K3Ge2Nb3O13 in P-62m, hexagonal by r2SCAN => DOS effective mass m_d* of the conduction band 5.1 mₑ, N_C (300 K) 2.8e+20 cm^-3, energy difference between the first and second conduction bands 0.14 eV, effective mass of holes 8.8 mₑ, DOS effective mass m*_DOS (holes) 15 mₑ, VB effective density of states at 300 K 1.4e+21 cm^-3
C10H10F2O6 in P-1, triclinic by r2SCAN+rVV10 => DOS effective mass m_d* of the conduction band 13 mₑ, N_C (300 K) 1.1e+21 cm^-3, energy difference between the first and second conduction bands 0.00 eV, effective mass of holes 7.5 mₑ, DOS effective mass m*_DOS (holes) 7.7 mₑ, VB effective density of states at 300 K 5.3e+20 cm^-3
KBiP2S6 in P21 by r2SCAN => DOS effective mass m_d* of the conduction band 8.1 mₑ, N_C (300 K) 5.7e+20 cm^-3, energy difference between the first and second conduction bands 0.03 eV, effective mass of holes 2.0 mₑ, DOS effective mass m*_DOS (holes) 2.2 mₑ, VB effective density of states at 300 K 8.3e+19 cm^-3
Na2S2O6·2H2O in Pnma, orthorhombic by r2SCAN => DOS effective mass m_d* of the conduction band 3.2 mₑ, N_C (300 K) 1.4e+20 cm^-3, energy difference between the first and second conduction bands 0.00 eV, effective mass of holes 21 mₑ, DOS effective mass m*_DOS (holes) 17 mₑ, VB effective density of states at 300 K 1.8e+21 cm^-3
iron silicide (FeSi64) in P-43m, cubic by r2SCAN => DOS effective mass m_d* of the conduction band 0.69 mₑ, N_C (300 K) 1.4e+19 cm^-3, energy separation to the next conduction band of the same spin 0.05 eV, effective mass of holes 2.9 mₑ, DOS effective mass m*_DOS (holes) 3.8 mₑ, VB effective density of states at 300 K 1.8e+20 cm^-3
C15H18O5S2 in Cc, monoclinic by r2SCAN+rVV10 => DOS effective mass m_d* of the conduction band 7.8 mₑ, N_C (300 K) 5.5e+20 cm^-3, energy difference between the first and second conduction bands 0.00 eV, effective mass of holes 21 mₑ, DOS effective mass m*_DOS (holes) 14 mₑ, VB effective density of states at 300 K 1.2e+21 cm^-3
TlAgMoO4 in P21/m by r2SCAN => DOS effective mass m_d* of the conduction band 1.8 mₑ, N_C (300 K) 6e+19 cm^-3, energy difference between the first and second conduction bands 0.21 eV, effective mass of holes 1.6 mₑ, DOS effective mass m*_DOS (holes) 2.8 mₑ, VB effective density of states at 300 K 1.2e+20 cm^-3
manganese metavanadate in C2/m, monoclinic by r2SCAN+U => DOS effective mass m_d* of the conduction band 7.5 mₑ, N_C (300 K) 5.1e+20 cm^-3, energy separation to the next conduction band of the same spin 0.01 eV, separation between the spin-up and spin-down conduction band minima 0.22 eV, effective mass of holes 7.3 mₑ, DOS effective mass m*_DOS (holes) 7.4 mₑ
Pr2H4S in R-3m, rhombohedral by r2SCAN => DOS effective mass m_d* of the conduction band 1.9 mₑ, N_C (300 K) 6.6e+19 cm^-3, energy difference between the first and second conduction bands 0.00 eV, effective mass of holes 0.19 mₑ, DOS effective mass m*_DOS (holes) 0.29 mₑ, VB effective density of states at 300 K 3.9e+18 cm^-3
CaNi2(VO)2(PO4)4 in Pmc2_1, orthorhombic by r2SCAN+U => DOS effective mass m_d* of the conduction band 13 mₑ, N_C (300 K) 1.2e+21 cm^-3, energy separation to the next conduction band of the same spin 0.00 eV, separation between the spin-up and spin-down conduction band minima 0.12 eV, effective mass of holes 6.0 mₑ, DOS effective mass m*_DOS (holes) 4.9 mₑ
CeOS in P4/nmm, tetragonal by r2SCAN => DOS effective mass m_d* of the conduction band 9.3 mₑ, N_C (300 K) 7.1e+20 cm^-3, energy difference between the first and second conduction bands 0.04 eV, effective mass of holes 0.54 mₑ, DOS effective mass m*_DOS (holes) 0.86 mₑ, VB effective density of states at 300 K 2e+19 cm^-3
sodium hydroxide in Pbcm, orthorhombic by r2SCAN => DOS effective mass m_d* of the conduction band 0.46 mₑ, N_C (300 K) 7.8e+18 cm^-3, energy difference between the first and second conduction bands 2.61 eV, effective mass of holes 1.9 mₑ, DOS effective mass m*_DOS (holes) 2.9 mₑ, VB effective density of states at 300 K 1.2e+20 cm^-3
Y4Te3Se2S2 in C2/m, monoclinic by r2SCAN+rVV10 => DOS effective mass m_d* of the conduction band 0.99 mₑ, N_C (300 K) 2.5e+19 cm^-3, energy difference between the first and second conduction bands 0.72 eV, effective mass of holes 1.1 mₑ, DOS effective mass m*_DOS (holes) 2.7 mₑ, VB effective density of states at 300 K 1.1e+20 cm^-3
potassium terbium chromium oxide (KTbCr2O8) in P2_12_12_1, orthorhombic by r2SCAN => DOS effective mass m_d* of the conduction band 16 mₑ, N_C (300 K) 1.6e+21 cm^-3, energy difference between the first and second conduction bands 0.00 eV, effective mass of holes 20 mₑ, DOS effective mass m*_DOS (holes) 13 mₑ, VB effective density of states at 300 K 1.1e+21 cm^-3
sodium lithium gold oxide (NaLi2AuO2) in Pnnm, orthorhombic by r2SCAN => DOS effective mass m_d* of the conduction band 1.1 mₑ, N_C (300 K) 2.9e+19 cm^-3, energy difference between the first and second conduction bands 0.17 eV, effective mass of holes 3.7 mₑ, DOS effective mass m*_DOS (holes) 4.8 mₑ, VB effective density of states at 300 K 2.6e+20 cm^-3
FrCu3SeS in P3m1, trigonal by r2SCAN+rVV10 => DOS effective mass m_d* of the conduction band 1.3 mₑ, N_C (300 K) 3.6e+19 cm^-3, energy difference between the first and second conduction bands 0.51 eV, effective mass of holes 0.94 mₑ, DOS effective mass m*_DOS (holes) 1.6 mₑ, VB effective density of states at 300 K 5.1e+19 cm^-3
CsAgH2I4 in I222, orthorhombic by r2SCAN+rVV10 => DOS effective mass m_d* of the conduction band 0.38 mₑ, N_C (300 K) 5.8e+18 cm^-3, energy difference between the first and second conduction bands 0.72 eV, effective mass of holes 1.4 mₑ, DOS effective mass m*_DOS (holes) 5.7 mₑ, VB effective density of states at 300 K 3.4e+20 cm^-3
Fe3(SO4)2(OH)5·2H2O in P1, triclinic by r2SCAN+U+rVV10 => DOS effective mass m_d* of the conduction band 20 mₑ, N_C (300 K) 2.3e+21 cm^-3, energy separation to the next conduction band of the same spin 0.08 eV, effective mass of holes 6.3 mₑ, in-plane hole mass 4.8 mₑ, DOS effective mass m*_DOS (holes) 5.1 mₑ
LaGaV2O8 in P-3m1 by r2SCAN => DOS effective mass m_d* of the conduction band 11 mₑ, N_C (300 K) 9.5e+20 cm^-3, energy difference between the first and second conduction bands 0.05 eV, effective mass of holes 2.1 mₑ, DOS effective mass m*_DOS (holes) 3.3 mₑ, VB effective density of states at 300 K 1.5e+20 cm^-3
C8H9BCuF6N4 in P4/nbm, tetragonal by r2SCAN+rVV10 => DOS effective mass m_d* of the conduction band 21 mₑ, N_C (300 K) 2.5e+21 cm^-3, energy separation to the next conduction band of the same spin 0.44 eV, effective mass of holes 2.1 mₑ, DOS effective mass m*_DOS (holes) 4.1 mₑ, VB effective density of states at 300 K 2.1e+20 cm^-3
Ca3Te2Se in P-3m1, trigonal by r2SCAN+rVV10 => DOS effective mass m_d* of the conduction band 0.98 mₑ, N_C (300 K) 2.4e+19 cm^-3, energy difference between the first and second conduction bands 1.43 eV, effective mass of holes 0.59 mₑ, DOS effective mass m*_DOS (holes) 0.92 mₑ, VB effective density of states at 300 K 2.2e+19 cm^-3
C32H32N2O3 in C2, monoclinic by r2SCAN+rVV10 => DOS effective mass m_d* of the conduction band 8.5 mₑ, N_C (300 K) 6.3e+20 cm^-3, energy difference between the first and second conduction bands 0.01 eV, effective mass of holes 15 mₑ, DOS effective mass m*_DOS (holes) 7.6 mₑ, VB effective density of states at 300 K 5.2e+20 cm^-3
Y3Ga5HfO14 in P321 by r2SCAN => DOS effective mass m_d* of the conduction band 0.41 mₑ, N_C (300 K) 6.6e+18 cm^-3, energy difference between the first and second conduction bands 1.43 eV, effective mass of holes 4.5 mₑ, DOS effective mass m*_DOS (holes) 11 mₑ, VB effective density of states at 300 K 9.3e+20 cm^-3
KBeAsO4 in I-4 by r2SCAN => DOS effective mass m_d* of the conduction band 0.56 mₑ, N_C (300 K) 1.1e+19 cm^-3, energy difference between the first and second conduction bands 3.37 eV, effective mass of holes 4.2 mₑ, DOS effective mass m*_DOS (holes) 6.2 mₑ, VB effective density of states at 300 K 3.9e+20 cm^-3